Calculated properties

compound  case  method  remark  result
amorphous-like RuO2 layer on Ru(0001) with 3.8 surface OH per nm² (modelling Ru's native oxide)  reaction O-H* + HfCl4 → O-HfCl3* + HCl at a full inhibitor layer of acetic acid (bound by AcOH + OH* → C2H3O2* + H2O; 3.8 per nm²), less one molecule per cell,, slab cell with a surface area of 1.57 nm²  rev-vdW-DF2//r²SCAN+rVV10  not checked against measurements; its electronic state is in doubt; one patch of a glass that a learned potential made; other bonds change too; the reference layer relaxed to a lower form  reaction energy to the fully separated products, referenced to the separated reactants -1.00 eV
cubic GaAs  arsenic monovacancy (V_As), defects of charge +1, ignoring scattering from mobile carriers  PBEsol (partly with r²SCAN force constants) + T-matrix and Boltzmann transport  the same calculation in r2SCAN missed its lab check on dopants that give free carriers; the defect's scattering is probably a little low; a lower structure may have been missed; this charge state may not be the stable one  lattice thermal conductivity at room temperature for a defect concentration of 1 × 10¹⁷ cm⁻³ 35.7 W/(m K); lattice thermal conductivity (LTC) with 1 × 10^18 defects/cm^3 at room temperature 34.1 W/(m K); phonon contribution to the thermal conductivity at room temperature with 1 × 10¹⁹ defects per cm³ 26.5 W/(m K); κ_latt(300 K) at a defect concentration of 1×10²⁰ cm⁻³ 13.4 W/(m K); lattice thermal conductivity κL (300 K, 1e21 defects/cm³) 4.80 W/(m K)
C substituting for one Al atom at a depth of 5.4 Å in Al-terminated Al3Ti(110)  C displaced from the lattice site after relaxation  rev-vdW-DF2  -  z(C) − z(top atoms of clean surface) -5.32 angstrom; shift of C from its lattice site 2.34 angstrom; distance between C and the closest Al atom 1.97 angstrom; distance between C and the closest Ti atom 2.00 angstrom; Bader charge on C -2.51 e; maximum atomic displacement d_max in the host 0.19 angstrom
a-HfO2 with a surface OH coverage of 6.7 per nm²  reaction Hf(NMe2)4 → HfC8H24N4(H)* (in which the surface's O-H bond parts, with what it took from the surface in brackets; Hf(NMe2)4 = tetrakis(dimethylamido)hafnium) at a full inhibitor layer of (diethylamino)trimethylsilane (bound by SiMe3(NEt2) + H* → SiC3H9* + C4H11N; 2.5 per nm²), 1.19 nm² supercell, gas pressure 10 Pa  transition-state theory on r²SCAN+rVV10  not checked against measurements; one patch of a glass that a learned potential made; with estimated vibrations  Arrhenius activation energy Ea with the adsorbed state as initial state, T = 250 °C 0.25 eV; log10 of the first-order pre-exponential factor for reaction of the adsorbed species in s⁻¹ at 250 °C 11.0; log10(k/s⁻¹) from the adsorbed state at 250 °C 8.6; log10 of the forward rate per site in s⁻¹ at 250 °C, ignoring the reverse reaction -2.1
SiH2F* → SiHF* + H* on Mo(321)  -  harmonic transition-state theory on r²SCAN+rVV10//rev-vdW-DF2  the same calculation in rev-vdW-DF2 missed its lab check on barriers  log10 k_fwd (s⁻¹) at 200 °C 13.0; log10 k_fwd (s⁻¹) at 300 °C 13.0; log10 k_fwd (s⁻¹) at 400 °C 13.1; log10 of the reverse rate constant in s⁻¹ at 300 °C, per site at unit coverages 9.0
Si–Si bond rupture on H₂O attack in aqueous medium (silicon represented by the cluster Si(SiH3)(OH)2–SiH3)  +3 explicit H2O, pure H2O, associative, not the lowest path found  ωB97M-V/SMD//B3LYP-D4  this method missed its lab check  Gibbs free energy barrier at 25 °C (largest rise from the reactants or any preceding minimum) 95.9 kJ mol⁻¹
gas-phase dissociation WOCl4(NCMe)⁻ (in loosely held pieces) → WOCl4⁻ + MeCN  NCMe: acetonitrile  ωB97M-V//ωB97X-D3(BJ)  not checked against measurements  dissociation energy at 0 K 0.45 eV
rock-salt MgO  F interstitial, charge state -1  DFT (PBEsol)  -  F–Mg distance to the 4 nearest Mg neighbors 1.88 angstrom; F–Mg bond-stretching force constant (4 nearest Mg neighbours) 8.7 eV/Å²; F–O distance to the 4 nearest O neighbors 2.17 angstrom; F–O bond-stretching force constant (4 nearest O neighbours) 10.1 eV/Å²
AlCl3 adsorbed on an α-cristobalite SiO2(101) slab carrying 4.9 NH2 per nm²  undissociated, 0.61 molecules/nm²  RPA+rSE@PBEsol//r²SCAN+rVV10  not checked against measurements; counts from the monomer, though the vapour can be largely dimers; the surface is metastable, as it has a lower form  Ead (negative values indicate attraction to the surface) -2.24 eV
loss of one H atom from adsorbed CH3CHCH2 to the surface, forming CH3CCH2* and H*, on Si-terminated WSi2(112) in the tetragonal phase  -  rev-vdW-DF2  not checked against measurements  surface reaction energy ΔE, each adsorbate in its own cell 0.05 eV
the aqueous reaction HF + SiH(GeH3)(SiH3)2 → SiF(GeH3)(SiH3)2 + H2  undissociated molecules at 1 mol/L in pure water, no explicit solvent  ωB97M-V/SMD//B3LYP-D4  checked against only a few measurements; the continuum hydrates HF too weakly  ΔG of reaction (25 °C) -67.3 kJ mol⁻¹; ΔrE (electronic) -62.5 kJ mol⁻¹
the gas-phase reaction NiBr2 + H2 → NiHBr + HBr  -  r²SCAN-D4//PBE0-D3(BJ)  not checked against measurements; the saddle lies below the separated products; oxidative addition wasn't searched  ΔH^‡ at 298 K for one step, referenced to isolated reactants 124.9 kJ mol⁻¹